At the DFT (r2SCAN) level, In4N2PSb (space group P3m1, No. 156) shows a lowest optical phonon at the zone centre (negative if imaginary) of 26.86 cm⁻¹.

At the GFN1-xTB (tight binding) level, ramsdellite TiO2 shows a lowest optical phonon at the zone centre (negative if imaginary) of 69.81 cm⁻¹.

At the hybrid DFT (HSE06) level, MoBa3O6 (space group C2/m, No. 12) shows a lowest optical phonon at the zone centre (negative if imaginary) of 61.94 cm⁻¹.

According to DFT (r2SCAN), Mg2Ti3 (space group R-3m, No. 166) has a lowest optical phonon at the zone centre (negative if imaginary) of 162.5 cm⁻¹.